First-principles data

| formula | space group | system | theory | electron work function [eV] |
|---|---|---|---|---|
| LaTiGe(100) slab | P4/nmm | film 6.2 angstroms in thickness | PBEsol | 3.34 |
| ThPtAl(10-10) slab | P-62m | film 18.7 angstroms in thickness | r2SCAN | 2.94 |
| NaCuZrTe<sub>3</sub>(100) slab | Pnma | film 22.1 angstroms in thickness | PBEsol | 3.39 |
| WCo<sub>2</sub>Ni(100) slab | I4/mmm | film 5.4 angstroms in thickness | HSE06 | 4.61 |